formula; symmetry; theory; ρ_calc [g/cm³]; decomposition energy ΔEd (compound minus competing phases) [meV/atom]; crystal binding energy relative to isolated atoms [eV per atom]
KNaO; P4/nmm; r²SCAN+rVV10; 2.72; -5; 2.94